First-principles data

Crystal & Space group & Method & Remark & Result \\
\hline
Cr$_3$PdN & R$\bar{3}$m & HSE06 hybrid DFT & not the ground state; doubtful & density of states within about 0.4 eV of the Fermi level 0.602 states/eV per atom \\
TiHf$_2$NbO$_8$ & Cmm2 & PBEsol+DMFT & - & largest lasting moment of a d shell in the paramagnet 0.943 μB; largest instantaneous moment of a d shell 1.365 μB \\